Task: estimate the r²SCAN result for TiNbPtAl [Pmmm].
Answer: absorption of a small sphere in water (400 to 700 nm) 18 μm²/μm³ and absorption of a small sphere in water (700 to 1350 nm) 4.5 μm²/μm³